We ran r2SCAN + a Boltzmann size-effect model on W$_{2}$CoB$_{2}$ (Immm) ((010) surface orientation, [100] transport direction, no grain boundaries, purely diffuse surface scattering) (remark: not checked against measurements; its bulk resistivity comes from a calculation that missed its lab check) and found that its thin-film resistivity at 295 K (5 nm thick) is 30.3 μΩ cm, its thin-film resistivity at 295 K (10 nm thick) is 24.1 μΩ cm and its thin-film resistivity at 295 K (20 nm thick) is 20.9 μΩ cm.
When LiPd (P-6m2) (no grain boundaries, completely diffuse surface scattering, orientation average) is calculated with PBEsol + a Boltzmann size-effect model (remark: not checked against measurements; its bulk resistivity comes from a calculation that missed its lab check), the thin-film resistivity at 295 K (5 nm thick) is 19.5 μΩ cm, the thin-film resistivity at 295 K (10 nm thick) is 12.7 μΩ cm, the thin-film resistivity at 295 K (20 nm thick) is 8.97 μΩ cm and the thin-film resistivity at 295 K (50 nm thick) is 6.47 μΩ cm.